Computed values

DFT-PBEsol gives a (010)-oriented monoclinic AuSn<sub>4</sub>Sb surface (C2/c, No. 15) (8.7 Å thin film) an average distance from each atom to its closest neighbor of 2.932 Å, an extent of the slab's atomic coordinates along the surface normal of 6.361 Å and a minimum interatomic distance of 2.877 Å.